DFT results

[rSCAN] manganese monosulfide (space group R-3m), neutral Mn vacancy defect (Vac_Mn), supercell size: 28 atoms (remark: doubtful: the moment doesn't fit the electron count, so bands are partly filled on this k-mesh): total spin moment per cell = 3.473 μ_B, maximum site-projected spin moment = 4.198 μ_B